Simulation summary

1. α-quartz SiO2, F-S pair (F_{i}–S_{O}), charge 0, C1 symmetry, atom: the defect's F, with 1 Si as neighbours: HSE06 at r²SCAN's lattice Einstein frequency along the stiffest axis (all other atoms fixed) 725 1/cm
2. amorphous InGaZnO4 cooled from the melt at 270 K/ps, Zn atom (neighbours O at 1.88, 1.95 and 1.97 Å; nearest metal Ga at 2.98 Å; 1.95 Å from the defect) at an O vacancy (charge +1; the missing O was bonded to 2 In and 1 Zn; nearest metals Zn at 1.9 Å, In at 2.2 Å, In at 2.5 Å, Zn at 2.8 Å and Zn at 3.1 Å): LAK on r²SCAN geometries (remark: a learned potential made the glass; this form is never the stable one in HSE06) integrated s spin density within the atom's PAW sphere 0.026 electrons, p-orbital spin population in the atom's PAW sphere 0.032 electrons, atomic d spin population ρd within the PAW radius 0.008 electrons